r2SCAN meta-GGA predicts that the coherent twin boundary on (111) in cubic cadmium(II) selenide (CdSe) (F-43m, no. 216) (a rotation twin, repeated every 36 Å) (remark: not checked against measurements; a shift away from the gap comes only from the repetition) has a computed bandgap narrowing of -0.005 eV, a valence band maximum relative to that of the perfect crystal of 0.001 eV and a conduction band offset relative to the perfect crystal (positive upward) of 0.006 eV.